Simulation summary

[r2SCAN+rVV10] GeSc4Te7 in P-3m1 (remark: without LO-TO splitting): ω_max(Γ) = 254 1/cm
[WC] Ta4Ru2C3N3 in P-62m (remark: doubtful): near-Fermi-level density of states (DOS, window half-width ≈ 0.4 eV) = 0.548 states/eV per atom
[GGA-PBEsol] TiSnS4 in Pc, +1.2% biaxial strain in the (001) plane: cell length a = 6.009 Å, b = 6.381 Å, unit-cell edge length c = 6.109 Å, crystallographic density D_x = 4.233 g/cm3, mean nearest-neighbour distance = 2.455 Å, d_min(Ti–first shell) = 2.377 Å
[GGA-PBE] LiAlPF in P63mc: electron effective mass m* = 0.14 m₀
[MACE-MPA-0 (machine-learned potential)] ordered Sn0.5Ge1.5SiSb4 in Pm: E_form = 0.24 eV per atom
[GGA-PBE] Ga6PAs5 in P3m1: cell length a = 4.022 Å, unit-cell edge length c = 19.89 Å, crystallographic density D_x = 4.909 g/cm3, mean nearest-neighbour distance = 2.459 Å
[rSCAN] Zr6CP5 in C2/m: near-Fermi-level density of states (DOS, window half-width ≈ 0.4 eV) = 0.331 states/eV per atom
[PBE0@PBE] GeBiSb3Te7 in P3m1, -0.75% biaxial strain in the (0001) plane (remark: doubtful: the step to a band edge, which was taken from another method's bands, may not hold here): calculated min. direct gap = 1.207 eV
[SCAN] HfTaAlC in P-3m1 (remark: doubtful: it includes the strain energy of another functional's geometry): E_form = -0.65 eV per atom
[PBE+D3(BJ)] HgGaSeTe in P-6m2: V/N = 27.0 Å3/atom
[GGA-PBE] GeSi5C6 in P3m1: calculated min. direct gap = 3.142 eV
[GGA-PBEsol] Al2NP in R3m, +1% uniaxial strain along [1-100] (remark: without LO-TO splitting): ω_max(Γ) = 640 1/cm